Calculations on K3YNb2O8 (space group #164) with r2SCAN+D3(BJ)-ATM (remark: without LO-TO splitting) yield a highest zone-center phonon of 902 cm⁻¹.
Calculations on TiF3 (titanium trifluoride) (space group #221) with PBEsol+U (remark: without LO-TO splitting) yield a highest zone-center phonon of 525 cm⁻¹.